Computed values

[a mean-field microkinetic model on rev-vdW-DF2 (worse than guessing on published processes)] thermal ALD of Cu on Cu(111) from Cu(hfac)2, then CH3CH2I, then H2, doses: 10 Pa for 2 s then 100 Pa for 10 s then 100 Pa for 10 s, with 5 s purges, hfac: hexafluoroacetylacetonate (remark: this model missed its lab check; the precursor already loosens a ligand as it lands; the model has no sink for the precursor's carbon, so any that stays limits growth; self-limited growth): net Cu loading per cycle at T = 100 °C = 1.2 atoms/nm², net Cu loading per cycle at T = 400 °C = 1.3 atoms/nm²